First-principles data

- F-doped Σ13 (431)[-111] symmetric tilt GB in fcc Cu, replacing Cu, 1.02 solute atoms per nm²: DFT (r2SCAN) shortest F-Cu distance 2.05 Å, Bader charge of the F solute -0.78 e, expansion normal to the boundary, relative to the clean one -0.02 Å